Computed values

BaSi2-type SrGe<sub>2</sub> by r2SCAN => density ρ 4.76 g/cm3, signed distance to the hull of all other phases (positive above) 16 meV per atom, cohesive energy per atom 3.74 eV atom⁻¹
Cu2Sb-type MnAlGe in P4/nmm by r2SCAN => density ρ 5.76 g/cm3, cohesive energy per atom 3.76 eV atom⁻¹, total DOS at the Fermi energy 0.306 per eV per atom [observed: density = 5.65 g/cm³ (tetragonal)]
Sr<sub>2</sub>MgIrO<sub>6</sub> in #87 by r²SCAN+rVV10 => density ρ 6.69 g/cm3, signed distance to the hull of all other phases (positive above) -76 meV per atom, cohesive energy per atom 5.42 eV atom⁻¹
TlYF<sub>6</sub> in #187 by optB86b-vdW => density ρ 7.20 g/cm3, signed distance to the hull of all other phases (positive above) 76 meV per atom
SrNi<sub>5</sub>As<sub>3</sub> in #63 by r2SCAN => density ρ 7.50 g/cm3, signed distance to the hull of all other phases (positive above) -61 meV per atom, cohesive energy per atom 4.29 eV atom⁻¹, total DOS at the Fermi energy 0.51 per eV per atom
Sr<sub>2</sub>MnTeO<sub>6</sub> in #14 by r²SCAN+U => density ρ 5.78 g/cm3, signed distance to the hull of all other phases (positive above) -39 meV per atom
Ba<sub>3</sub>ZnS<sub>4</sub> in #217 by r2SCAN => density ρ 4.71 g/cm3, signed distance to the hull of all other phases (positive above) 165 meV per atom, cohesive energy per atom 4.34 eV atom⁻¹
SrMoF6 in Fm-3m by r²SCAN+U => density ρ 2.95 g/cm3, signed distance to the hull of all other phases (positive above) -5 meV per atom
CaFeSi in P4/nmm by r²SCAN+rVV10 => density ρ 3.61 g/cm3, signed distance to the hull of all other phases (positive above) 62 meV per atom, cohesive energy per atom 4.35 eV atom⁻¹, total DOS at the Fermi energy 0.10 per eV per atom
BaMg<sub>2</sub>Pb<sub>2</sub> in #129 by PBE => density ρ 6.37 g/cm3, signed distance to the hull of all other phases (positive above) -42 meV per atom, cohesive energy per atom 2.54 eV atom⁻¹, total DOS at the Fermi energy 0.25 per eV per atom [observed: density = 6.5 g/cm³ (CaBe2Ge2 type, measured density)]
HfPtBe in #62 by r2SCAN => density ρ 14.36 g/cm3, signed distance to the hull of all other phases (positive above) -36 meV per atom, cohesive energy per atom 6.20 eV atom⁻¹, total DOS at the Fermi energy 0.43 per eV per atom
alpha-Gd<sub>2</sub>S<sub>3</sub> by r2SCAN => density ρ 6.12 g/cm3, signed distance to the hull of all other phases (positive above) -39 meV per atom, cohesive energy per atom 5.74 eV atom⁻¹ [observed: density = 6.14 g/cm³ (single crystal, experimental density)]
Nb<sub>3</sub>SiC in #63 by r2SCAN => density ρ 7.35 g/cm3, signed distance to the hull of all other phases (positive above) -1 meV per atom, cohesive energy per atom 7.03 eV atom⁻¹, total DOS at the Fermi energy 0.44 per eV per atom
AlP<sub>2</sub>O<sub>5</sub>N in #22 by r2SCAN => density ρ 1.69 g/cm3, signed distance to the hull of all other phases (positive above) 112 meV per atom, cohesive energy per atom 5.49 eV atom⁻¹
Li<sub>2</sub>GdPb<sub>6</sub> in #216 by r2SCAN => density ρ 9.35 g/cm3, signed distance to the hull of all other phases (positive above) 135 meV per atom, cohesive energy per atom 2.85 eV atom⁻¹, total DOS at the Fermi energy 0.44 per eV per atom
K<sub>3</sub>CuF<sub>5</sub> in #2 by r2SCAN => density ρ 3.11 g/cm3, cohesive energy per atom 3.81 eV atom⁻¹
NiFe2O2F4 in P42/mnm by r²SCAN+U => density ρ 4.64 g/cm3, signed distance to the hull of all other phases (positive above) 56 meV per atom
BaMo<sub>2</sub>As<sub>2</sub> in #139 by r2SCAN => density ρ 7.15 g/cm3, cohesive energy per atom 4.43 eV atom⁻¹, total DOS at the Fermi energy 0.565 per eV per atom
BeV2O6 in I4/mmm by PBEsol => density ρ 1.68 g/cm3
Cs<sub>3</sub>Cu<sub>2</sub>Br<sub>5</sub> in #11 by LDA => density ρ 4.71 g/cm3
Li<sub>2</sub>Ni<sub>3</sub>CoO<sub>8</sub> in #2 by r²SCAN+U => density ρ 4.72 g/cm3, signed distance to the hull of all other phases (positive above) 72 meV per atom
TlPrTe2 in R-3m by PBE => density ρ 6.63 g/cm3, signed distance to the hull of all other phases (positive above) -42 meV per atom [observed: density = 6.76 g/cm³ (α-NaFeO2 type, X-ray density)]
Mg2Ga in P-62m by PBE => density ρ 3.23 g/cm3, signed distance to the hull of all other phases (positive above) -3 meV per atom, cohesive energy per atom 2.01 eV atom⁻¹, total DOS at the Fermi energy 0.37 per eV per atom [observed: Mg2Ga (P-62c): density = 3.25 g/cm³ (single crystal, X-ray density)]
SnWO<sub>4</sub> in #141 by r2SCAN => density ρ 6.12 g/cm3, signed distance to the hull of all other phases (positive above) 129 meV per atom, cohesive energy per atom 5.66 eV atom⁻¹